First-principles data

Q: What does r2SCAN+rVV10 give for N* on clean MgO(100) (coverage 0.71 per nm²)?
A: The shortest N-Mg bond length between adsorbate and surface is 2.11 Å and the shortest N-O bond length between adsorbate and surface is 1.47 Å.